Computed values

When the niobium silicide Nb3Si2 (P4/mbm) is calculated with rev-vdW-DF2, the shortest Nb-Nb interatomic distance is 3.050 Å, the shortest Nb-Si interatomic distance is 2.593 Å and the shortest Si-Si interatomic distance is 2.436 Å.